Simulation summary

According to vdW-DF-C09, Nb substituting for Zr (4-fold site) in Zr3TiO8 (I-42m) (1 in 12) has a total spin magnetic moment of the cell of 1 Bohr magnetons and a max. atomic spin moment ms of 0.600 Bohr magnetons.

According to HSE06@PBE, a (10-10) slab of wurtzite aluminum arsenide (10.4 Å thick layer) has a theoretical E_gap of 2.23 eV. In experiments on bulk AlAs (F-43m), the band gap is 2.15 eV (300 K).

At the PBEsol level, a (11-20) slab of CeNiAs (P63/mmc) (4.0 Å thick layer) shows a surface energy of 1.51 J/m^2.

At the PBE level, a neutral Nb vacancy in TiNb2MoN4 (P-6m2) (32-atom cell) shows a spin polarisation near the Fermi level of -1.43 %.

According to PBEsol, F substituting for O (next to 2 Ti) in tetragonal PbTiO3 (P4mm) (1 in 18) has a lattice constant a of 3.926 Å, a unit cell dimension c of 4.046 Å, a ⟨d⟩ from the doped site to its 2 NNs of 2.100 Å and a relative change in volume per atom of -1.701 %.

According to PBEsol, a neutral Sn-on-Si antisite (site 4 of 4) in SnSi4C5 (P3m1) (30-atom cell) has a mean outward relaxation of the nearest neighbours around the defect of 0.196 Å and a greatest distance moved by any host atom of 0.198 Å.

According to PBEsol, the (11-20) surface of CdZnSe2 (P3m1) (4.1 Å film) has an avg. NN distance rNN of 2.421 Å, a z_max − z_min of the slab's atomic positions of 2.708 Å and a closest atom–atom distance of 2.369 Å.

At the PBEsol level, a neutral Ga vacancy defect (VGa) in AlGaN2 (Cm) (biaxially strained by -1% in the (11-20) plane, cell of 32 atoms) shows a mean outward relaxation of the nearest neighbours around the defect of 0.123 Å and a greatest distance moved by any host atom of 0.146 Å.

According to MACE-MPA-0 (machine-learned potential), a (110) slab of Sc2GaAlN4 (P4/mmm) (10.8 Å thick layer) has a surface energy of 0.89 J/m^2.

According to MACE-MPA-0 (machine-learned potential), Ga5P4As (R3m) has a ΔEf of -0.41 eV per atom.

According to PET-OMat-S (machine-learned potential), SnGe3Si4C8 (R3m) has a second-order elastic constant C44 of 127.1 GPa, a highest Γ-point phonon frequency of the simulation cell of 805.6 cm⁻¹ and a formation energy referenced to the R3m phases of SnSiC2 and GeSiC2 of 17.91 meV atom⁻¹.

At the HSE06 level, the (100) surface of Ge5Si (Imm2) (4.0 Å film, hydrogen-capped) shows an ionization potential (IP) of 5.39 eV.

According to PBE, a (010) slab of PtPdSi2 (Pmn21) (11.1 Å thick layer) has a density of states N(E) averaged over approximately EF ± 0.2 eV of 0.315 states/eV per atom.

At the PBE level, a (001) slab of NiAsSe (P213) (5.9 Å thick layer) shows a surface energy of 0.49 J/m^2.

At the PBE level, the (11-20) surface of Al3As2Sb (P3m1) (8.3 Å film) shows a surface energy of 0.57 J/m^2.

At the HSE06 level, an atomically thin sheet of TiW3Te6S2 (remark: doubtful: this k-mesh is coarse for a metal) shows a vacuum work function of 4.68 eV.

At the PBE level, Hf5Sb4 (P63/mcm) shows a density of states N(E) averaged over approximately EF ± 0.4 eV of 0.579 states/eV per atom.

At the PW91 level, HfCu (Pm-3m) shows a volume of 17.0 A^3/atom.

According to r2SCAN, a neutral W vacancy (next to 2 Ge and 4 Si) in W2SiGe (Pmm2) (32-atom cell, from the pure elements) (remark: doubtful: it includes the strain energy of another functional's geometry) has a ΔEf of 2.15 eV.

At the PBE+SOC level, SnSi2Ge (P3m1) shows a volume of 25.1 A^3/atom.

According to PBEsol+D3(BJ), the (0001) surface of alpha-quartz SiO2 (P3121) (5.5 Å film) has a CBM depth below vacuum of 5.00 eV. In experiments on SiO2 (amorphous), the electron affinity is 0.9 eV (300 K, approximate).

At the PBEsol level, the (100) surface of TiSi (Cmmm) (10.8 Å film) shows an avg. NN distance rNN of 2.609 Å, a z_max − z_min of the slab's atomic positions of 9.090 Å and a closest atom–atom distance of 2.585 Å.

According to PBE, a substitutional Ni impurity at the Cu site (NiCu) in delafossite CuRhO2 (1 in every 7 substituted) has a total spin magnetic moment of the cell of 1 Bohr magnetons and a max. atomic spin moment ms of 0.528 Bohr magnetons.

At the AM05 level, La2SO6 (C2/c) shows a theoretical E_gap of 4.88 eV. Experimentally, it has a band gap of 5.3 eV (monoclinic).